Simulation summary

Calculations on Ni2VTeSe2 (P21/m) with r2SCAN+rVV10 yield a computed electronic band gap Eg with SOC included of 0.00 eV.
With r2SCAN, we obtain for IrNiCo (Imm2) a computed electronic band gap Eg with SOC included of 0.00 eV.
With r2SCAN, we obtain for ThCrN₂ (P4/mmm) a computed electronic band gap Eg with SOC included of 0.00 eV.
Calculations on Pt2AlO6 (Pnnm) with r2SCAN yield a computed electronic band gap Eg with SOC included of 0.00 eV.
Calculations on BaBiAs (C2/m) with HSE06 yield a computed electronic band gap Eg with SOC included of 0.00 eV.
With r2SCAN, we obtain for EuAl2AmO6 (Imm2) a computed electronic band gap Eg with SOC included of 0.00 eV.
With HSE06, we obtain for Sn₂LiSeS₃ (R3̄m) a computed electronic band gap Eg with SOC included of 0.00 eV.
With r2SCAN, we obtain for IrRbO₃ (Cmcm) a computed electronic band gap Eg with SOC included of 0.00 eV.